Computed values

## bare β-Ga₂O₃ (010) surface, surface Ga atom (bonded to 3 O, and to Cl of the adsorbate; 0.2 Å below the adsorbate-free surface's top heavy atom) beside reacted HCl (split into Cl (on Ga) and H (on O)), surface concentration Γ = 0.73 nm⁻²
PBEsol ΔSCF on r2SCAN+rVV10 geometries results
remark: its lab check passed, but had no case like this; the surface is metastable, as it has a lower form; its calibration, in a metal, may not carry over; other products may be lower
Ga 2p3/2 binding energy (referenced to the vacuum level of the adsorbate-free surface, calibrated to one measured line): 1122.94 eV